Calculated properties

MoNb2N3 (space group P-62m)
functional: PET-OMAD-S (machine-learned potential)
ΔHf: -1.02 eV per atom

SnGeTe₂ (space group R-3m)
functional: DFT (PBE)
ΔHf: -0.17 eV per atom

HfZrWNb₂N₅ (space group Imm2)
functional: SevenNet-l3i5 (machine-learned potential)
ΔHf: -1.08 eV per atom

PtPd₂NiSi₄ (space group Pm)
functional: SevenNet-l3i5 (machine-learned potential)
ΔHf: -0.55 eV per atom

Mn₃SnC (space group R-3m)
functional: DFT (PBE)
ΔHf: -0.08 eV per atom

ZnSnS₂ (space group P4mm)
functional: rev-vdW-DF2
ΔHf: -0.40 eV per atom

HfZrS2Se2 (space group C2), C2 order with 50% unlike pairs
functional: DFT (PBEsol)
ΔHf: -1.07 eV per atom

MgGa₅P₄ (space group R3m)
functional: DFT (LDA)
ΔHf: -0.22 eV per atom

Mn₃Ni₃Ge₂ (space group Amm2)
functional: PET-OMat-S (machine-learned potential)
ΔHf: -0.14 eV per atom

CoIn₂MnO₆ (space group P2₁/c)
functional: PBE+U
ΔHf: -1.77 eV per atom

Y2HfSiO7 (space group Cm)
functional: DFT (PBE)
remark: doubtful: it includes the strain energy of another functional's geometry
ΔHf: -3.36 eV per atom

Co₃NiCu (space group R3m)
functional: RPBE
remark: doubtful: it includes the strain energy of another functional's geometry
ΔHf: 0.09 eV per atom